Task: estimate the RPBE on r²SCAN+rVV10 geometries result for single Al atom on unsupported 1H-phase MoS2 monolayer with one Mo atom removed (remark: the same calculation in r2SCAN+rVV10 missed its lab check).
Answer: binding energy at the global-minimum site with respect to the free atom, positive if bound 6.81 eV and energy of the most strongly bound site measured from the adatom state on the pristine sheet -5.82 eV

Q: What does r²SCAN-D4//ωB97X-D3(BJ) give for the gas-phase dissociation InCl(OEt) → InCl + OEt (remark: not checked against measurements; a structure keeps a stray imaginary mode)?
A: The bond cleavage energy at 0 K is 1.08 eV.

Task: estimate the PBEsol + a Boltzmann size-effect model result for purple gold (AuAl2) (Fuchs–Sondheimer p = 0, no grain-boundary scattering, averaged over orientations) (remark: not checked against measurements; its bulk resistivity comes from a calculation that missed its lab check).
Answer: ρ_film (5 nm, 295 K) 15.0 μΩ-cm, ρ_film (10 nm, 295 K) 10.6 μΩ-cm, ρ_film (20 nm, 295 K) 8.19 μΩ-cm and ρ_film (50 nm, 295 K) 6.66 μΩ-cm

Task: estimate the HSE06 result for F on O's site next to a vacancy of O in rutile GeO2 [P42/mnm] (in its lowest form at each charge) (remark: the pair may not be bound; its two charges lie on unlike sites or axes; not checked against measurements).
Answer: defect level E(+3/+1) − Ev, hydrostatic strain with ΔV/V₀ = -1.5% 2.140 eV, defect level E(+3/+1) − Ev, hydrostatic strain with ΔV/V₀ = +1.5% 2.195 eV, defect level E(+3/+1) − Ev, (001) biaxial strain of -2% 2.272 eV, defect level E(+3/+1) − Ev, (001) biaxial strain of +2% 2.128 eV, (+3/+1) charge transition level above the VBM at -1% strain under uniaxial stress along [100], most favorable defect orientation 2.186 eV and (+3/+1) charge transition level above the VBM at +1% strain under uniaxial stress along [100], most favorable defect orientation 2.164 eV

Task: estimate the HSE06 on r²SCAN geometries result for an O atom (bonded to 2 In and 2 Zn at 1.98 to 2.23 Å) in amorphous oxide with a metal composition of In:Ga:Zn = 2:1:1 (defect-free quenched configuration #2) (remark: such values missed their lab check; a learned potential made the glass).
Answer: oxygen-17 quadrupolar coupling C_Q -1.99 MHz

Q: What does r²SCAN+rVV10 give for monoclinic (P21/c) HfO2 with Si on 6.25% of the cation sites (clamped to the polar phase's (001) plane at -2% biaxial strain, in its own lowest orientation, one quasi-random Hf30Si2O64 cell)?
A: The effective coordination number of Si is 5.4, the d_mean(Si), bond length is 1.813 Å, the effective coordination number of Hf is 6.5, the d_mean(Hf), bond length is 2.106 Å, the effective coordination number of O is 3.2 and the d_mean(O), bond length is 2.075 Å.

Q: What does r²SCAN give for an O atom (bonded to 3 In and 1 Zn; 3.04 Å from the defect) at interstitial H (charge +1; as a hydroxyl; nearest metals Zn at 2.3 Å, In at 2.6 Å, Ga at 2.7 Å, In at 2.7 Å and In at 2.9 Å) in amorphous oxide with a metal composition of In:Ga:Zn = 4:1:1 (remark: not checked against measurements; a learned potential made the glass; includes a lasting rearrangement of the glass; without the cell's charged background, about 0.2 eV higher per unit of positive charge; with the core hole its sign may differ)?
A: The initial-state O 1s core-level binding energy shift relative to the O average in the defect-free film is 0.47 eV and the ΔEB(O 1s, initial state) with respect to the same site in the defect-free cell is 0.67 eV.

Task: estimate the r²SCAN ΔSCF on r²SCAN+rVV10 geometries result for an O atom (bonded to H and C, and to Ru of the surface) of intact adsorbed BuOH on bare Ru(0001) slab (at a coverage of 0.99/nm²) (remark: not checked against measurements).
Answer: core-level O 1s binding-energy shift (relative to O bonded to H and C in gaseous BuOH, after adding the adsorbate-free surface's work function) -0.63 eV, initial-state part of the O 1s shift (relative to O bonded to H and C in gaseous BuOH, after adding the adsorbate-free surface's work function) 2.62 eV and final-state (screening) part of the O 1s shift (relative to O bonded to H and C in gaseous BuOH, after adding the adsorbate-free surface's work function) -3.25 eV

Task: estimate the r²SCAN result for a Ga atom (neighbours O at 1.83, 1.84 and 1.89 Å; nearest metal Ga at 3.02 Å; 1.77 Å from the defect) with the most spin in its sphere at an O vacancy (charge +1; the missing O was bonded to 3 Ga; nearest metals Ga at 1.8 Å, Ga at 2.5 Å, Ga at 2.7 Å, In at 3.0 Å and Ga at 3.3 Å) in In-Ga-O in the amorphous phase (In:Ga at. ratio 1:1) (remark: a learned potential made the glass; it may ionize in a larger cell; this form is never the stable one in HSE06).
Answer: s contribution to the local spin moment in the PAW sphere 0.111 electrons, p spin population ρp inside the atom's PAW sphere 0.098 electrons and d contribution to the atomic spin moment inside the PAW sphere 0.005 electrons

Task: estimate the ωB97M-V/SMD//B3LYP-D4 result for TS1 for Ga-N cleavage of Ga(OH)2(H2O)-NHGa(OH)2(H2O) (GaN cluster model) by HF + H3O⁺ in aqueous solution (3 further explicit waters, etchant at 1 mol/L, its parts already together, a path on which the metal first binds the new group; at this point: Ga-F forms).
Answer: Wiberg index of the scissile Ga–N bond to the leaving group 0.56, intrinsic atomic orbital partial charge on the central gallium atom 1.40 e, intrinsic atomic orbital (IAO) charge of the departing nitrogen -0.94 e and Wiberg index for the partially formed Ga-F bond 0.14

Task: estimate the B3LYP-D4/C-PCM with 12 explicit outer waters result for aqueous [VOCl(OH)(H2O)2] (trigonal bipyramidal, doublet).
Answer: mean bond length ⟨V–Cl⟩ 2.390 Å, average V–O distance to the oxo ligands 1.593 Å, mean V–OH bond distance 1.920 Å, average V–O distance to the coordinated water molecules 2.005 Å, number of solute–outer water hydrogen bonds with the solute as donor 5 and number of solute–outer water hydrogen bonds with the solute as acceptor 3

Q: What does HISS give for hydrogen interstitial defect in amorphous In-Ga-Zn oxide of metal composition In:Ga:Zn = 1:3:6 (number of atoms: 154, sample index: 2, Fermi level: CBM, reference: ½H2) (remark: a learned potential made the glass; not checked against measurements)?
A: The formation energy of the most favorable site in the +1 charge state is -0.52 eV, the most-stable-site formation energy (charge -1, only hydridic H counted at -1) is -0.09 eV and the lowest formation energy over all sites for a hydroxyl next to two trapped electrons at charge -1 is -0.49 eV.

Q: What does r²SCAN + Boltzmann transport with a constant mean free path give for HfRhSn [P-62m] (geometry optimized at the r²SCAN level) (remark: this method missed its lab check; so anisotropic that a polycrystal's value can lie far from the mean; numerically unsure, as it hardly conducts in one direction)?
A: The apparent carrier conc. n_Hall at 295 K (from magnitude of avg. RH) is 0.134 ×10²² cm⁻³.

Task: estimate the r²SCAN result for a free-standing 1.33 nm diameter [110] nanowire of Au [Fm-3m] (23 atoms per repeat, 300 K, current along the wire, by projection on atomic spheres).
Answer: fraction of the ballistic conductance carried by undercoordinated atoms 63.0 %

Q: What does r²SCAN+rVV10//rev-vdW-DF2 give for the Ni-terminated (100) surface of δ-phase Ni2Si with adsorbed F atoms (lattice axes b < a < c) (A = 1.05 nm²) (remark: not checked against measurements; the surface itself rearranges)?
A: The ΔEf per adsorbate at 5.7 nm^-2 vs. F2(g), mean is -3.63 eV, the ΔEf per adsorbate at 7.6 nm^-2 vs. F2(g), mean is -3.60 eV, the ΔEf per adsorbate at 9.6 nm^-2 vs. F2(g), mean is -3.51 eV and the ΔEf per adsorbate at 11.5 nm^-2 vs. F2(g), mean is -3.48 eV.

Task: estimate the LAK result for Lu2Ni3Si5 [Ibam] (r2SCAN-optimized geometry with lattice parameters c < a < b).
Answer: Sharvin conductance per unit area through the (001) plane 0.364 ×10¹⁵ S/m², Sharvin conductance per unit area through the (100) plane 0.261 ×10¹⁵ S/m², Sharvin conductance per unit area through the (010) plane 0.330 ×10¹⁵ S/m², Sharvin conductance per unit area through the (110) plane 0.295 ×10¹⁵ S/m², Sharvin conductance per unit area through the (101) plane 0.338 ×10¹⁵ S/m² and Sharvin conductance per unit area through the (011) plane 0.362 ×10¹⁵ S/m²

Q: What does ωB97M(2) with measured sublimation enthalpies and rev-vdW-DF2's formation energy of the solid give for the reaction Ru(acac)2(CO)2(g) + 8 AlH3(N(CH3)3)(g) → RuAl6(s) + 2 AlH2(acac)(g) + 8 N(CH3)3(g) + 2 CO(g) + 10 H2(g) (acac: acetylacetonate) (remark: the same calculation in ωB97M-V missed its lab check)?
A: The enthalpy of reaction at 298 K is -2.02 eV.

Q: What does ωB97M-V//ωB97X-D3(BJ) give for the gas-phase dissociation Zn(CH2tBu)Cl⁺ → ZnCl⁺ + CH2tBu (remark: not checked against measurements)?
A: The dissociation energy at 0 K is 2.73 eV.

Task: estimate the ωB97M-V//ωB97X-D3(BJ) result for the Al(OSiH3) + H⁻ channel of DEA to gaseous AlH(OSiH3) (remark: not checked against measurements).
Answer: thermochemical threshold at 0 K 0.51 eV

Task: estimate the PBEsol ΔSCF on r²SCAN+rVV10 geometries result for an O atom (in C8H10O2Ru; bonded to C, and to 3 Ta of the surface; one of 2 alike) of the adsorbed product of the step Ru(dmbd)(CO)3 → Ru(dmbd)(CO)2* + CO* (dmbd = 2,3-dimethylbutadiene) on bare Ta(110) slab (at a coverage of 0.81/nm²) (remark: not checked against measurements; the product may have lower forms).
Answer: ΔBE(O 1s) vs. O bonded to C in Ru(dmbd)(CO)3(g) (adsorbate-free surface work function added) -1.96 eV

Q: What does r²SCAN-D4/SMD//B3LYP-D4 give for Ge-Si hydrolysis aided by F⁻ (aqueous, SiGe modeled as the cluster Ge(SiH3)(OH)2-SiH3) (associative pathway, 3 additional explicit waters, etchant concentration 1 mol/L) (remark: this method missed its lab check; in ωB97M-V/SMD it lies below a neighboring minimum, so is no barrier from that side)?
A: The ΔG(separated reactants → TS3) at 25 °C with 2 H transfers in TS3 is 106.4 kJ/mol.

Q: What does r²SCAN on r²SCAN+rVV10 geometries give for the reaction Si-N + HF → Si-F + H-N of one molecule with one Si-N bond in amorphous Si28B24N54C8H10 cell representing SiBCN with 8 at.% H (cleavage of one 1.8 Å bond selected for a low-lying TS, attacked Si coordinated to 3 N and 1 C, departing N to 3 Si at 100° and 107° relative to the cleaved bond) (remark: barely checked against measurements; the glass is a bond-switching model; this glass's gap and easiest reactions may be those of defects; probably about 0.2 eV too low, to judge by coupled cluster on molecules; the attacked bond doesn't fully break)?
A: The ETS (vs. free gas + empty glass) is -0.19 eV and the reaction barrier measured from the molecule's most stable state beside the bond is 0.57 eV.

Task: estimate the PBEsol on r²SCAN+rVV10 geometries result for a free-standing (110) film of 6 cation layers cut from tetragonal (P42/nmc) Hf0.5Zr0.5O2 (indexed on a 3.6 × 3.6 × 5.2 Å cell, Hf and Zr in alternate planes, with 1 H2O taken up on each face per 26 Å² cell) (remark: not checked against measurements; it may have no barrier to the lower form; sensitive to the arrangement of H; only metastable).
Answer: absolute vacuum-level difference between the two surfaces 0.03 eV

Q: What does RPBE//rev-vdW-DF2 give for adsorbed IrCl(CO)3 on Ir(111) (remark: the same calculation in rev-vdW-DF2 missed its lab check)?
A: The E_ads (negative if bound) is -1.56 eV and the formation energy (reference states: Ir(s), CH4(g), H2O(g), HCl(g), H2(g)) is 4.56 eV.